Simulation summary

Q: What does r2SCAN give for an In atom (bonded to 5 O; to 6 O without the defect; 2.41 Å from the defect) at an O vacancy (charge 0; the missing O was bonded to 1 In and 2 Ga; nearest metals Ga at 1.5 Å, Ga at 1.7 Å, In at 2.4 Å, In at 3.2 Å and Ga at 3.6 Å) in InGaZnO4 quenched into the amorphous state at 3 K ps⁻¹ (remark: not checked against measurements; a learned potential made the glass; with the core hole its sign may differ)?
A: The In 1s XPS binding energy shift (initial-state approximation) referenced to the mean of all In sites in the defect-free film is 0.04 eV and the initial-state In 1s core-level binding energy shift relative to the same atom in the defect-free structure is 0.39 eV.